First-principles data

Compound, Space group, Method, Remark, K0 [GPa], experiment
Pb2SSe, R-3m, r2SCAN meta-GGA, -, 55, -
monoclinic VPd, "P2/m, no. 10", HSE06 hybrid DFT, -, 221, -
monoclinic PdNb2Te6, "C2/m, no. 12", rVV10, -, 34, -
InAlTe2, Pnma, DFT (PBEsol), -, 20, -
Sb2GaN2As, P3m1, DFT (PBEsol), -, 80, -
trigonal Cd3HgSTe3, "P3m1, no. 156", PET-MAD-S 1.6+D3(BJ) (machine-learned potential), -, 44, -
hexagonal VAg2, "P6/mmm, no. 191", SevenNet-0 (machine-learned potential), not the ground state, 123, -
cubic IrGe2, "Fm-3m, no. 225", PET-OMat-S (machine-learned potential), -, 146, -
monoclinic Ta2Nb3W, "Cm, no. 8", PET-MAD-S 1.6 (machine-learned potential), -, 127, -
trigonal Mg6IrPd2, "P-3m1, no. 164", DFT (PBEsol), -, 75, -
CaF2, Fm-3m, PET-OMAD-S (machine-learned potential), -, 83, "bulk modulus = 84.1 GPa (fluorite, 298 K, adiabatic, from single-crystal elastic constants, pulse ultrasonic)"
HfNb3PdIn, P1, DFT (PBEsol), -, 155, -
In2Al5As4Bi3, R3m, DFT (PBEsol), -, 51, -
trigonal Cs2LiAlH6, "P-3m1, no. 164", PET-MAD-S 1.6 (machine-learned potential), -, 17, -
tetragonal Ca2ZnPtN, "P4/mmm, no. 123", DFT (PBEsol), -, 82, -
hexagonal V4InGeN2, "P-6m2, no. 187", DFT (PBEsol), -, 188, -
tetragonal BaCaW2O8, "I-4, no. 82", DFT (PBEsol), -, 70, -
rhombohedral BaIrZnIn, "R3m, no. 160", PET-OMAD-S (machine-learned potential), -, 55, -
CdSn4S5, I4, DFT (PBEsol), -, 56, -
KH4WNS4, I-4, PET-MAD-S 1.6+D3(BJ) (machine-learned potential), -, 14, -
InAl4N5, Imm2, PET-MAD-S 1.6 (machine-learned potential), -, 187, -
orthorhombic ordered Rh3As1.5P0.5, "Fmm2, no. 42", PET-MAD-S 1.6 (machine-learned potential), -, 188, -
rhombohedral Hg6S5Se, "R3m, no. 160", DFT (PBEsol), -, 58, -
monoclinic AsSeCl, "P21/m, no. 11", MACE-MPA-0+D3(BJ) (machine-learned potential), -, 21, -
trigonal Ga5AlPAs5, "P3m1, no. 156", DFT (PBEsol), -, 72, -
TaNbCo10, C2/m, DFT (PBEsol), -, 242, -
tetragonal La3AlO, "P4/mmm, no. 123", HSE06 hybrid DFT, -, 60, -
rhombohedral Co4Sb4TeSe3, "R3, no. 146", DFT (PBEsol), -, 120, -
rhombohedral LuIrF6, "R-3, no. 148", r2SCAN meta-GGA, -, 19, -
triclinic W2NbMo, "P-1, no. 2", SevenNet-l3i5 (machine-learned potential), -, 259, -
tetragonal Ir3In, "I4/mmm, no. 139", PET-OMAD-S (machine-learned potential), -, 333, -
tetragonal Sc2CoAg, "P4/mmm, no. 123", HSE12s, -, 82, -